{"formula": "a single Ta adatom on bare α-Al2O3(0001)", "xc": "r2SCAN+rVV10", "remark": "this method missed its lab check on barriers; assumes that the spin changes freely along the path", "lowest-barrier direction's hop activation energy [eV]": 1.237}